First-principles data

When antimony substituting for arsenic in Cu<sub>3</sub>AsS<sub>2</sub>Se<sub>2</sub> (space group Fmm2, orthorhombic) (site fraction 1/4) is calculated with DFT-PBEsol, the DOS near E<sub>F</sub> (about ±0.4 eV) is 0.367 states/eV per atom.
We ran DFT (r2SCAN) on carbon substituting for nitrogen (next to 5 Ta) in Ta<sub>5</sub>MoN<sub>6</sub> (space group P31m, trigonal) (site fraction 1/18) and found that its substitution energy E<sub>sub</sub> is 0.97 eV.
We ran SG4 on the Ba<sub>2</sub>PtSi(010) surface (space group Amm2, orthorhombic) (5.0 Å thick film) and found that its DOS near E<sub>F</sub> (about ±0.2 eV) is 0.677 states/eV per atom.
We ran DFT-PBEsol on a slab cut parallel to the (100) plane of MnAl (approximately 8 Å thick, indexed in the ordered unit cell, with Sn on the outermost Al sites) and found that its work function Φ is 4.28 eV.
We ran DFT (r2SCAN) on the (110) surface of Lu2Zr2O7 (space group C2/m) (5.4 Å film) and found that its calculated minimum direct energy gap is 3.827 eV.
We ran DFT-PBEsol on Pr<sub>2</sub>NBi (space group P4/nmm, tetragonal) and found that its volume per atom is 24.2 Å3/atom.
When VPd<sub>5</sub> (space group Cmmm, orthorhombic) is calculated with PBEsol+DMFT, the highest long-lived on-site d-electron moment in the paramagnetic (PM) phase is 1.111 μ_B, the max. instantaneous d moment is 2.171 μ_B and the quasiparticle mass enhancement is 1.689.
When the Pt<sub>3</sub>Cu<sub>4</sub>(100) surface (space group C2/m, monoclinic) (15.6 Å thick film) is calculated with DFT (r2SCAN), the surface energy γ is 1.83 J/m^2.